Computed values

With r2SCAN meta-GGA, we obtain for orthorhombic Ga2LaOs2Th2 (No. 71) a volumetric mass density of 11.44 g cm⁻³, a cohesive energy of 5.88 eV atom⁻¹ and a density of states at the Fermi level of 0.84 per eV per atom.